Task: estimate the HSE06 result for a nitrogen substitutional on oxygen neighboring a strontium substitutional on hafnium in HZO (HfZrO4) (space group No. 7) (polar orthorhombic phase, Hf and Zr in alternate (001) planes, charge +2, spin 1/2, on the O site with 2 Hf and 1 Zr at a mean 2.11 Å, about C1 symmetry, nucleus: O with 2 Zr at 2.03 to 2.17 Å and 1 Hf at 2.14 Å, 2.59 Å from the atom with the most spin).
Answer: isotropic ¹⁷O hyperfine coupling a -1.61 MHz, axial ¹⁷O hyperfine coupling b (A∥ = a + 2b) -1.79 MHz, quadrupole coupling eQVzz/h of ¹⁷O 1.57 MHz, field-gradient asymmetry η 0.29, net spin on the atom (in its Voronoi cell) 0.009 electrons and net p spin on the atom (in its PAW sphere) 0.006 electrons

Q: What does optB88-vdW//rev-vdW-DF2 give for CF3CHCHC(CF3)O adsorbed on Al/Cu-terminated θ-CuAl2(101) (remark: the same calculation in rev-vdW-DF2 missed its lab check on binding energies; the surface itself rearranges)?
A: The harmonic free energy of adsorption at 10 Pa (200 °C) is -0.94 eV, the harmonic free energy of adsorption at 10 Pa (300 °C) is -0.63 eV and the harmonic free energy of adsorption at 10 Pa (400 °C) is -0.33 eV.

Task: estimate the RPBE//r²SCAN+rVV10 result for the reaction NH2* + H* → NH3(g) (recombinative desorption) at two neighbouring top atoms (In-NH2 and In-H) on otherwise H-covered InN(0001) (H on three top atoms in four, 1.30 nm² cell) (remark: not checked against measurements; the surface rearranged as it relaxed).
Answer: reaction energy (to the separated products) 0.53 eV

Q: What does PBEsol give for tungsten carbide (WC) (space group No. 187) (WC-type structure, in shear on (10-11) along [-12-10], other stresses relaxed)?
A: The true shear stress (at 21% shear strain) is 38.7 GPa, the true shear stress (at 22.8% shear strain) is 37.8 GPa and the true shear stress (at 24.5% shear strain) is 35.8 GPa.

Q: What does r²SCAN-D4/SMD//B3LYP-D4 with no outer waters give for the aqueous conversion of [Au(C2H6NO)(H2O)2]²⁺ (square planar, singlet, ligand bound by 1 alcohol O and 1 amine N) to [Au(C2H7NO)(OH)(H2O)]²⁺ (square planar, singlet, ligand bound by 1 alcohol OH and 1 amine N, protonated at coordinated alcohol O) (balanced by liquid water; ligand, in any protonation state: ethanolamine) (remark: not checked against measurements)?
A: The standard Gibbs energy change at 25 °C is 7.0 kJ/mol.

Q: What does RPBE ΔSCF on r²SCAN+rVV10 geometries give for a Cl atom (bonded to Ta) of intact adsorbed TaCl5 on bare Co(0001) slab (coverage 1.19 per nm²) (remark: not checked against measurements; a charge-transfer final state, so the main line may lie higher)?
A: The core-level Cl 2p3/2 binding-energy shift (relative to Cl bonded to Ta in gaseous TaCl5, a mean over 5 such atoms, after adding the adsorbate-free surface's work function) is -3.27 eV.

Task: estimate the r²SCAN+rVV10 result for Y,Nb-codoped polar orthorhombic HfO2 (Pca2₁) with 6.25% Y and 6.25% Nb on the cation sites ((001) film at +2% biaxial strain, one quasi-random Hf28Y2Nb2O64 cell, uniform polarization reversal with oxygen crossing the cation planes, through Pbcm) (remark: this method missed its lab check; real films switch at far lower fields).
Answer: intrinsic coercive field from the path's steepest slope (forward) 16.4 MV/cm and intrinsic coercive field from the path's steepest slope (backward) 16.4 MV/cm

Q: What does CCSD(T) with a fixed core hole on r²SCAN+rVV10 geometries give for a C atom (bonded to 3 H and C; one of 2 alike) of gaseous 2,3-dimethyl-1,3-butadiene (dmbd) (isolated molecule)?
A: The core-level C 1s binding-energy shift (relative to C bonded to 4 H in gaseous CH4) is -0.19 eV.

Q: What does r²SCAN give for the (111) surface plane of lead sulfide (PbS) (space group No. 225) (17.3 Å slab, relaxed in the 1×1 cell, cut between atomic planes 1.73 Å apart, with Pb outermost on one side and S on the other, on the side cut with Pb outermost, for the S atom 1.34 Å below the outermost atom) (remark: may depend on the slab's thickness)?
A: The outward displacement from the bulk site is 0.68 Å, the lateral displacement from the bulk site is 0.00 Å, the Bader charge is -0.98 e, the shortest S-Pb distance is 2.785 Å and the atomic magnetic moment is 0.00 μB.

Task: estimate the r²SCAN result for an H atom (neighbours Zn at 1.68 Å (which has 3 O), Zn at 1.70 Å (3 O); nearest O at 2.69 and 2.73 Å) at an O vacancy holding one H (charge 0; as H on metal; the missing O was bonded to 1 In, 1 Ga and 2 Zn; nearest metals Zn at 1.8 Å, Ga at 1.9 Å, Zn at 2.1 Å, In at 2.6 Å and Zn at 3.3 Å) in amorphous In-Ga-Zn oxide (In:Ga:Zn = 4:2:3) (remark: a learned potential made the glass; it may ionize in a larger cell; this form is never the stable one in HSE06).
Answer: net s spin on the atom (in its PAW sphere) 0.025 electrons

Task: estimate the rev-vdW-DF2 result for the reaction Ru(cymene)(tmm)* → Ru(CH2C(CH)CH2)(cymene)* + H* on Ru(0001) precovered with 5.0 O per nm² (1.59 nm² cell, cymene: p-cymene, tmm: trimethylenemethane) (remark: this method missed its lab check on clean surfaces' barriers; the barrier may be too low, as DFT didn't follow the whole path; the clean surface's value is doubtful).
Answer: energy of the transition state less that on the clean surface, both relative to the gas 0.31 eV

Task: estimate the HSE06 (relaxed in HSE06) result for interstitial O in amorphous In-Ga-Zn oxide (In:Ga:Zn = 3:1:2) (at a site where it rests at charge 0 as a peroxide ion, with O bonded to Zn at 1.93 Å, In at 2.44 Å, and O bonded to In at 2.27 Å, In at 2.31 Å, In at 2.32 Å, Fermi level at the conduction band minimum, against ½O2) (remark: a learned potential made the glass; not checked against measurements, and a related check on crystals missed; one site in one model).
Answer: formation energy (charge 0) 1.15 eV

Task: estimate the r²SCAN result for an interstitial titanium impurity in amorphous hydrogenated silicon-rich nitride (SiN:H, 13% H) (charge +1, mean over cells' lowest sites) (remark: this method missed its lab check; the glass is a bond-switching model).
Answer: distance from Ti to its nearest atom 1.85 Å

Task: estimate the PBEsol (partly with r²SCAN force constants) + T-matrix and Boltzmann transport result for a potassium substitutional on silicon in beta-silicon nitride (space group No. 176) (charge -3, K relaxed off the site, like an interstitial beside a vacancy, no free-carrier scattering, 1e20 defects/cm³) (remark: the same calculation in r2SCAN missed its lab check on dopants that give free carriers; the defect's scattering is probably a little low; this method makes the pure crystal's conductivity far too high; rough, as a distortion around the defect is nearly unstable).
Answer: mean phonon-defect scattering rate (2 THz) 2.3 ns⁻¹, mean phonon-defect scattering rate (3 THz) 92 ns⁻¹, mean phonon-defect scattering rate (4 THz) 28 ns⁻¹, mean phonon-defect scattering rate (6 THz) 190 ns⁻¹, mean phonon-defect scattering rate (8 THz) 250 ns⁻¹ and mean phonon-defect scattering rate (12 THz) 210 ns⁻¹

Task: estimate the ωB97M-V//PBE0-D3(BJ) result for the gas-phase reaction Ca(dmap)2 + H2O → Ca(OH)(dmap) + Hdmap (dmap: 1-dimethylamino-2-propoxo) (remark: not checked against measurements; the saddle lies below the separated products; the reactants first form a complex; the barrier from the reactants' complex may be much higher).
Answer: Gibbs energy of activation at 500 K and 1 bar (one step, from separated reactants) -15 kJ/mol and Gibbs energy of activation at 700 K and 1 bar (one step, from separated reactants) 18 kJ/mol

Task: estimate the PBEsol ΔSCF on r²SCAN+rVV10 geometries result for a surface Al atom (bonded to 3 N and F; 1.8 Å below the adsorbate-free surface's top heavy atom) beside intact adsorbed ZrCl4 on AlN(0001), with three F for every four top Al atoms (coverage 1.00 per nm²) (remark: its lab check passed, but had no case like this; the slab has an unscreened polarization field; the slab's own field lowers the top's lines by roughly 0.55 eV against the substrate's; a bond of the surface opens).
Answer: core-level Al 2p3/2 binding-energy shift (relative to the substrate's own line) 0.78 eV